Calculated properties

Calculations on a neutral vacant As site (VAs) (site 3 of 4) in ordered In₀.₆Ga₀.₄As₀.₈Sb₀.₂ in Cm, No. 8 (30 atoms/cell) with HSE06 yield a calculated maximum gap around the Fermi energy of 0.755 eV and a calculated energy separation between the highest filled and lowest empty states of 0.000 eV.

With r2SCAN0, we obtain for In3PAsSb in Pmm2 a calculated maximum gap around the Fermi energy of 1.037 eV and a calculated energy separation between the highest filled and lowest empty states of 1.037 eV.